Computed values

## orthorhombic ordered Ge0.5Si0.5O2 in Cmmm, no. 65, substitutional nitrogen impurity at the oxygen site (next to 1 Ge and 2 Si), 25% N doping, +2% biaxial strain in the (001) plane ({001} in the parent tetragonal cell)
AM05 results
net spin moment of the cell: 0.994 μB
largest spin moment on one atom: 0.809 μB

## NiPt, (100) slab, ≈9-Å-thick layer, film plane {111} in the underlying cubic frame, outermost Pt exchanged for Pd
DFT-PBE results
mean distance to the nearest neighbour: 2.558 Å
height between the outermost atoms: 6.677 Å
distance from a replaced site to the nearest atom of the rest of the film: 2.617 Å

## tetragonal ordered SrHf0.5Ti0.5O3 in I4/m, no. 87, substitutional niobium impurity at the hafnium site, substitution level 1/4
r²SCAN+D3(BJ) results
remark: doubtful: the moment doesn't fit the electron count, so bands are partly filled on this k-mesh
net spin moment of the cell: 0.556 μB
largest spin moment on one atom: 0.081 μB

## trigonal RuAl2(10-10) in P-3m1, no. 164, slab thickness = 4.9 Å
DFT-PBE results
work function: 4.39 eV

## hexagonal NaSnN(11-20) in P63mc, no. 186, slab thickness = 6.6 Å
DFT (LDA) results
remark: doubtful: it includes the strain energy of another functional's geometry
surface energy: 0.93 J/m²

## Pt2Ni5 in R-3m
DFT-PBEsol results
lattice constant a: 2.613 Å
lattice constant c: 42.84 Å

## monoclinic ordered Ga0.8Al0.2As in Cm, no. 8, neutral vacancy on the arsenic sublattice (site 2 of 5), relative to the pure elements, supercell of 30 atoms
DFT (LDA) results
remark: doubtful: it includes the strain energy of another functional's geometry
formation energy: 3.93 eV

## CaCo2As2 in I4/mmm, (101) surface, 11.2 Å film
DFT-PBE results
work function: 4.54 eV

## TiNiCu in I4mm, (110) surface, 10.8 Å film
DFT-PBE results
remark: doubtful: it includes the strain energy of another functional's geometry
surface energy: 1.92 J/m²

## monoclinic SnPtSSe3 in C2/m, no. 12
DFT-PBE results
hole mass (harmonic mean over directions): 0.313 m_e

## CdZnTe2 in P-4m2
DFT-PBEsol results
hole mass (harmonic mean over directions): 0.160 m_e

## monoclinic Pt2Al9(001) in P21/c, no. 14, slab thickness = 8.8 Å
DFT-PBEsol results
mean distance to the nearest neighbour: 2.515 Å
distance between the film's outermost nuclei: 8.497 Å
shortest distance between two atoms: 2.472 Å

## tetragonal Nb4CrN5(110) in I4/mmm, no. 139, slab thickness = 8.6 Å
HSE03 results
remark: not the ground state
largest spin moment on one atom: 2.731 μB

## monoclinic ordered MgAl0.5In0.5PO5 in P21, no. 4
MACE-MPA-0 (machine-learned potential) results
shear modulus (Hill average): 29.14 GPa
Young's modulus (Hill average): 75.76 GPa
highest zone-centre vibration of the computed cell: 1072 cm⁻¹
Poisson's ratio (Hill average): 0.300
longitudinal speed of sound in a polycrystal: 5.714 km/s
transverse speed of sound in a polycrystal: 3.054 km/s

## TaNbPt2SSe7 in Pm
PBE+D3(BJ) results
density: 8.455 g/cm³
mean distance to the nearest neighbour: 2.503 Å
lattice constant a: 6.036 Å
lattice constant b: 3.546 Å
lattice constant c: 11.46 Å
β of the conventional cell: 90.92 °

## delafossite AuAlO2 in R-3m, no. 166, substitutional nitrogen impurity at the oxygen site, substitution level 1/14
DFT-PBE results
lattice constant a: 2.939 Å
lattice constant c: 18.35 Å
mean distance from the doped site to its 4 nearest neighbours: 1.946 Å
change in volume per atom: -0.280 %

## Bi6Se2STe6, sheet
DFT-PBEsol results
ionization potential: 5.43 eV

## ZrTiSi2 in Pmn21
DFT-r2SCAN results
lowest optical phonon at the zone centre (negative if imaginary): 159.8 cm⁻¹

## zinc-blende AlSb(110), slab thickness = 10.9 Å
HSEsol results
electron affinity: 4.27 eV
experimental value: electron affinity = 3.6 eV (single crystal, (110) face, 300 K)

## Ti2Ag, (001) slab, slab thickness of about 12 Å
DFT-r2SCAN results
density of states within about 0.2 eV of the Fermi level: 1.455 states/eV per atom

## In6GaSb7 in R3m, neutral In-on-Sb antisite (site 2 of 7), 42-atom cell, from the pure elements
DFT-r2SCAN results
remark: doubtful: it includes the strain energy of another functional's geometry
formation energy: 1.50 eV

## orthorhombic Cs2NF in Imm2, no. 44
DFT-PBEsol results
density of states within about 0.2 eV of the Fermi level: 1.327 states/eV per atom
mean Fermi velocity: 1.839 10⁵ m/s

## monoclinic CoPdSi2 in P21, no. 4
DFT-PBEsol results
shortest distance between two atoms: 2.344 Å

## monoclinic YScInAlN4 in Pm, no. 6
DFT-PBEsol results
density: 5.931 g/cm³
mean distance to the nearest neighbour: 2.227 Å
lattice constant a: 5.557 Å
lattice constant b: 3.210 Å
lattice constant c: 10.56 Å
β of the conventional cell: 99.76 °